{"formula": "TaS4", "sg": "P4/mcc", "xc": "HSEsol", "calculated band gap [eV]": 0.0}
{"formula": "TiNiGe", "sg": "#129", "xc": "TPSS", "calculated band gap [eV]": 0.0}
{"formula": "FePd2PtNi4", "sg": "#99", "case": "in the unit cell of FeCo2PtNi4", "xc": "DFT (PBE)", "calculated band gap [eV]": 0.0}
{"formula": "ordered Na0.5Li1.5Se", "sg": "#67", "xc": "DFT (PBEsol)", "calculated band gap [eV]": 1.6}
{"formula": "WO3", "sg": "Pm-3m", "case": "+2.4% biaxial strain in the (001) plane", "expt.": "WO3 (P21/c): band gap 2.7 eV (n-type)", "xc": "DFT (r2SCAN)", "calculated band gap [eV]": 0.8}
{"formula": "MgCdGe2O4", "sg": "P4mm", "xc": "hybrid DFT (HSE06)", "calculated band gap [eV]": 1.4}
{"formula": "HfSnO4", "sg": "#65", "xc": "GW (G₀W₀@PBE)", "calculated band gap [eV]": 4.2}
{"formula": "Ag5CuBi2", "sg": "#25", "case": "in the unit cell of Ag5CuSn2", "xc": "DFT (PBE)", "calculated band gap [eV]": 0.0}